When TaMoCo6 (P4/mmm) is calculated with WC, the density of states within about 0.2 eV of the Fermi level is 0.964 states/eV per atom.
When In₂GaAlSb₄ (Pmm2, no. 25) (-2% strain applied along the [010] axis) is calculated with DFT (LDA), the volume is 30.6 Å³/atom.
We ran PET-OMat-S+D3(BJ) (machine-learned potential) on AlB7N8 (Cmm2) (-1% uniaxial strain along [001]) and found that its energy relative to the unstrained cell is 2.055 meV/atom and its uniaxial stress, positive in tension is -6.974 GPa.
We ran DFT-PBE on 6H-SiC (input structure in space group P63mc) and found that its energy relative to the R3m structure is -0.26 meV/atom.
When Bi₂Te₂Se (R3̄m, no. 166) (ε_biax = -1.5% in the (0001) plane) is calculated with SevenNet-0+D3(BJ) (machine-learned potential), the lowest optical phonon at the zone centre (negative if imaginary) is 33.00 cm⁻¹.
We ran rigid-ion Morse (force field) on GeSiO4 (P63) (at 12 GPa) and found that its volume is 14.7 Å³/atom.
When HfSi2N4 (Pm) (-2% uniaxial strain along [010]) is calculated with PET-OMat-S (machine-learned potential), the energy relative to the unstrained cell is 5.021 meV/atom and the uniaxial stress, positive in tension is -6.842 GPa.
When Sr₂HfFeO₆ (Fm3̄m, no. 225) (ε_biax = +0.8% in the (001) plane) is calculated with DFT-PBEsol (remark: doubtful), the energy relative to the unstrained cell is 1.768 meV/atom and the mean in-plane stress, positive in tension is 3.147 GPa.
When BaSrNb2O6 (Fm-3m) is calculated with DFT-r2SCAN, the Poisson's ratio (Hill average) is 0.287, the longitudinal speed of sound in a polycrystal is 7.062 km/s, the transverse speed of sound in a polycrystal is 3.862 km/s and the elastic Debye temperature is 538.7 K.
We ran HSE06@PBE on a sheet of MoSe2 and found that its ionization potential is 5.44 eV.
When hcp Al is calculated with PW91, the density of states within about 0.2 eV of the Fermi level is 0.421 states/eV per atom and the mean Fermi velocity is 14.66 10⁵ m/s.
We ran DFT-PBEsol on NiSi₂ (Fm3̄m, no. 225) and found that its density of states within about 0.2 eV of the Fermi level is 0.298 states/eV per atom and its mean Fermi velocity is 6.610 10⁵ m/s.
We ran DFT-PBE on BaGe (Cmcm, no. 63) and found that its density of states within about 0.2 eV of the Fermi level is 0.334 states/eV per atom.
We ran DFT-PBEsol on Mo₂Pt₃Pd (Pmm2, no. 25) (ε_biax = +2% in the (001) plane) and found that its lattice constant a is 2.795 Å, its lattice constant b is 4.003 Å, its lattice constant c is 8.133 Å, its density is 16.13 g/cm³, its mean distance to the nearest neighbour is 2.691 Å and its shortest distance from Pt to its first shell of neighbours is 2.669 Å.
We ran revTPSS on SnPb4STe4 (R3m) (remark: doubtful) and found that its electron effective mass is 0.13 m_e.
We ran SevenNet-l3i5 (machine-learned potential) on ZrIr3B2 (P6/mmm) (remark: without LO-TO splitting) and found that its highest zone-center phonon is 593 cm-1.
We ran PBE+U on Ni11Zn2O13 (Immm) and found that its formation energy is -1.29 eV/atom.
We ran PET-OMat-S (machine-learned potential) on Ti₄Si₃Ge (P2/m, no. 10) and found that its formation energy is -0.52 eV/atom.
In the lab, Ru (P63/mmc) shows a bulk modulus of 320.8 GPa (300 K). We ran CHGNet 0.3.0 (machine-learned potential) on fcc Ru and found that its bulk modulus is 284 GPa.
We ran DFT-PBEsol on VNbO4 (I-4m2) (+0.5% biaxial strain in the (001) plane) and found that its lattice constant a is 3.876 Å, its lattice constant c is 9.550 Å, its density is 4.811 g/cm³, its mean distance to the nearest neighbour is 1.975 Å, its shortest distance from V to its first shell of neighbours is 1.976 Å and its longest distance from V to its first shell of neighbours is 2.017 Å.
We ran PET-MAD-S 1.6 (machine-learned potential) on Ag₃Cu₄Al₃ (P3m1, no. 156) (ε_biax = +1.5% in the (0001) plane) and found that its volume is 14.7 Å³/atom.
When NiAs-type MgS (P6₃/mmc, no. 194) is calculated with GW (G0W0@PBE), the calculated band gap is 4.89 eV.
We ran DFT-PBEsol on L12 NbCo₃ (Pm3̄m, no. 221) (ε_biax = -2% in the (001) plane) and found that its volume is 11.3 Å³/atom.
We ran DFT-r2SCAN on RuRh (R-3m) (-2.25% biaxial strain in the (11-20) plane, other dimensions held) and found that its mean Fermi velocity is 6.610 10⁵ m/s, its energy relative to the unstrained cell is 36.30 meV/atom and its mean in-plane stress, positive in tension is -19.56 GPa.
We ran DFT-PBE on Li₃SbNi₂O₆ (C2/m, no. 12) (C2/m chemical order, 56% hetero-pairs) and found that its formation energy is -1.46 eV/atom.
When CoNiCuSn (P21/m) (-0.75% uniaxial strain along [001]) is calculated with DFT-PBE, the lattice constant a is 4.733 Å, the lattice constant b is 4.281 Å, the lattice constant c is 5.310 Å, the density is 9.260 g/cm³, the mean distance to the nearest neighbour is 2.567 Å and the shortest distance from Ni to its first shell of neighbours is 2.546 Å.
We ran DFT-r2SCAN on Mo2Pt4NiSi5 (Pm) (-2% uniaxial strain along [001]) and found that its longest distance from Mo to its first shell of neighbours is 2.970 Å and its mean transverse strain is 0.724 %.
When SnGe₃O₈ (R3̄, no. 148) is calculated with DFT-PBEsol, the volume is 9.3 Å³/atom.
We ran DFT-PBE on Ta₂O₅ (Cmmm, no. 65) ([100] axis strained by +3%, remaining dimensions unchanged) and found that its hole mass (harmonic mean over directions) is 2.337 m_e, its energy relative to the unstrained cell is 12.89 meV/atom and its uniaxial stress, positive in tension is 9.777 GPa.
When SnSi₅C₆ (P3m1, no. 156) (+1.5% strain applied along the [0001] axis) is calculated with DFT-PBEsol, the volume is 11.4 Å³/atom.
When Mn₂GaAl₂Si (P4mm, no. 99) is calculated with r²SCAN+rVV10, the density of states within about 0.2 eV of the Fermi level is 0.334 states/eV per atom, the spin polarisation near the Fermi level is -14.37 % and the largest spin moment on one atom is 2.272 μB.
When TaWSe₄ (C2/m, no. 12) (+2% strain applied along the [001] axis) is calculated with PBE+D3(BJ), the longest distance from Ta to its first shell of neighbours is 2.603 Å and the mean transverse strain is -0.333 %.